DFT results

We ran r2SCAN+rVV10 on Sr6I7Br5 (space group Amm2) and found that its calculated direct gap E_g^dir is 4.37 eV and its calculated E_gap with SO coupling is 4.22 eV.
We ran DFT-HSE06 on LiY2OsO6 (space group P2_1/c) and found that its calculated direct gap E_g^dir is 2.45 eV.
When MgMn3CrO8 (space group C2/m) is calculated with r2SCAN+U, the calculated direct gap E_g^dir is 1.03 eV.
We ran GW (G0W0 from r2SCAN) on Sc2VO4(AsO4) (space group I-4m2) and found that its calculated direct gap E_g^dir is 5.50 eV, its Z_VBM is 0.75, its QP renormalization factor Z_CBM is 0.75, its calculated E_gap with SO coupling is 5.50 eV and its calculated minimum vertical band gap in the presence of SOC is 5.50 eV.